NH2NH on CH2CHCH2/Mo(110) at a precoverage of 2.7 CH2CHCH2/nm², cell cross-section 1.12 nm^2 / optB88-vdW//rev-vdW-DF2 (remark: the same calculation in rev-vdW-DF2 missed its lab check on clean surfaces) / formation energy ΔEf with respect to gaseous NH3 and H2 0.01 eV / E_ads − E_ads(clean surface), positive if weaker 0.41 eV
Al(CH3)2 adsorbed on (110)-oriented, Al/Ni-terminated NiAl after prior adsorption of 7.5 Cl atoms per nm², cell cross-section 0.94 nm^2 / r2SCAN+rVV10//rev-vdW-DF2 (remark: the same calculation in rev-vdW-DF2 missed its lab check on clean surfaces; the layer rearranges into a higher form than its reference, and a lower one may exist) / formation energy relative to Al(s), CH4(g) and H2(g) 0.19 eV / E_ads − E_ads(clean surface), positive if weaker 0.01 eV
CH3O adsorbed on Si-terminated hexagonal MoSi2(10-11) / r2SCAN+rVV10//rev-vdW-DF2 (remark: the same calculation in rev-vdW-DF2 missed its lab check) / formation energy w.r.t. CH4(g) + H2O(g) + H2(g) -0.24 eV
atomic C adsorbed on Rh(111) precovered with 4.0 CHC per nm², 1.01 nm² cell / rev-vdW-DF2 (remark: this method missed its lab check on clean surfaces; the surface itself rearranges; the layer rearranges into a lower form than its reference) / formation energy ΔEf with respect to gaseous CH4 and H2 1.76 eV / E_ads − E_ads(clean surface), positive if weaker 0.36 eV
interstitial fluorine in amorphous InGaZnO4 quenched at 270 K/ps, site-averaged, EF at the CBM, relative to ½F2 / HSE06 (remark: a learned potential made the glass; not checked against measurements) / formation energy in charge state -1 -3.29 eV
SiFI adsorbed on Ni-terminated δ-Ni2Si(100) (axes b < a < c) / RPBE//rev-vdW-DF2 (remark: the same calculation in rev-vdW-DF2 missed its lab check; an adsorbate has partly split) / reaction energy of formation from gaseous HF, SiH4, HI and H2 -2.79 eV
CH3C(CH2)(CH3)N/TaSi2(10-12) (Si-terminated) / rev-vdW-DF2 (remark: this method missed its lab check) / formation energy w.r.t. CH4(g) + NH3(g) + H2(g) 1.55 eV
Ru(0001) with adsorbed CH2CHCHCH2O / RPBE//rev-vdW-DF2 (remark: the same calculation in rev-vdW-DF2 missed its lab check) / formation energy w.r.t. CH4(g) + H2O(g) + H2(g) 4.72 eV
interstitial N2 molecule in a-InGaZnO of composition In:Ga:Zn = 3:2:1, EF at the conduction band minimum, N2 gas reservoir, average for sites adjoining voids / HSE06 (relaxed in HSE06) (remark: a learned potential made the glass; not checked against measurements; without dispersion) / formation energy in charge state 0 1.55 eV
Ir(111) with adsorbed CHC(O)O / RPBE//rev-vdW-DF2 (remark: the same calculation in rev-vdW-DF2 missed its lab check) / formation energy w.r.t. CH4(g) + H2O(g) + H2(g) 3.99 eV
an O vacancy near the interface of amorphous Al2O3 on amorphous SiO2, 2.1 Å into the amorphous Al2O3 from interface 2, at a site bonded to 3 Al, Fermi level at the VBM of amorphous Al2O3, against O2 molecules / HSE06 (remark: one site in one model; not checked against measurements) / defect formation energy in charge state 0 5.52 eV / defect formation energy in charge state -1 10.69 eV / defect formation energy in charge state -2 15.85 eV
O-site N dopant in amorphous InGaZnO (In/Ga/Zn = 4/2/3), fourfold-coordinated O site, originally 1.88 Å from Ga, 2.05 and 2.06 Å from two Zn, 2.41 Å from In, Fermi level at the bottom of the conduction band, ½N2 and ½O2 as references / HISS (remark: a learned potential made the glass; not checked against measurements, and a related check on crystals missed; a single hole may be bound too weakly; one site in one model) / formation energy in charge state 0 4.86 eV
IrCp adsorbed on Al/Ir-terminated IrAl(110) / rev-vdW-DF2 (remark: this method missed its lab check) / formation energy relative to Ir(s), CH4(g) and H2(g) 5.41 eV
Ti(cyclo[CCHCHCHCH]) adsorbed on Si/Ti-terminated C54-TiSi2(131) (axes a < b < c) / rev-vdW-DF2 (remark: this method missed its lab check) / formation energy relative to Ti(s), CH4(g) and H2(g) 4.01 eV
cyclo[CCH(O)CHCCHCH] adsorbed on W(110) / RPBE//rev-vdW-DF2 (remark: the same calculation in rev-vdW-DF2 missed its lab check) / formation energy w.r.t. H2O(g) + CH4(g) + H2(g) 7.50 eV
Ta(CH3OH)(CH3O)2(NH2) on N-terminated ε-TaN(10-11) / rev-vdW-DF2 (remark: this method missed its lab check) / reaction energy of formation from solid tantalum and the gases CH4, H2O, NH3 and H2 -2.33 eV